We ran r2SCAN on a B$_2$Mg$_2$Rh$_5$Ti(100) slab [#127] (outermost layer Rh, subsurface Mg) and found that its surface energy is 2.2 J/m².

We ran r2SCAN on a GeScSe(001) slab [#129] (outermost layer Se, subsurface Sc) and found that its surface energy is 0.3 J/m².

When the (100) surface of Bi2O3 [P-421c] (ending in O over Bi and O) is calculated with r2SCAN, the surface energy is 0.4 J/m².

When a MgO$_2$Zn(11-20) slab [#166] (outermost layer MgO2Zn, subsurface MgO2Zn) is calculated with r2SCAN, the surface energy is 2.0 J/m².

When a Pr$_3$Tl$_5$(111) slab [#63] (outermost layer Pr, subsurface Pr and 2 Tl) is calculated with r2SCAN, the surface energy is 0.8 J/m².

When an As$_2$Sb$_4$Se$_3$(101) slab [#12] (outermost layer SbAs (out of As2Sb4Se3), subsurface Sb3AsSe3 (out of As2Sb4Se3) and As2Sb4Se3) is calculated with r²SCAN+rVV10, the surface energy is 0.4 J/m².

We ran r²SCAN+rVV10 on a Ba$_3$S$_6$ScY(12-32) slab [#167] (outermost layer YS (out of Y$_2$S$_3$), subsurface S) and found that its surface energy is 0.8 J/m².

When a 2-MnP$_4$(10-1) slab [#2] (outermost layer P, subsurface P and Mn) is calculated with r2SCAN, the surface energy is 2.3 J/m².